First-principles data

Formula, Symmetry, Theory, Remark, Bulk modulus [GPa]
MgCdSSe, Pm, DFT (PBEsol), -, 54
Zr4N3O, Cmmm, SevenNet-0 (machine-learned potential), -, 248
CsPbCl2Br, P4/mbm, DFT (PBEsol), -, 22
Ti3WCo2, P4/mmm, SevenNet-0 (machine-learned potential), -, 176
LiRuO₃, P2₁/m, MACE-MPA-0 (machine-learned potential), doubtful: it relaxed to a cell whose proportions differ from the given one's by over 8%, 66
Sc₃PdPt₂Sn₃, P6̄2m, PET-OMAD-S (machine-learned potential), -, 120
ZrS₂Br₂, C2/m, rVV10, -, 24
Al₂B₄SbPAs₄, Cm, hybrid DFT (HSE06), -, 109